DFT results

Calculations on Mg diffusion along the coincidence interface of Cu(111) with O-terminated α-quartz SiO2(0001) (matched at 4:1 surface cells, rotated by 0°, SiO2 strained by 2.8% and 2.8%) with r2SCAN (remark: this method missed its lab check; an idealized interface; may depend on the cell's width) yield an activation energy for migration of the Mg interstitial or interstitialcy along [1-21] of 1.59 eV.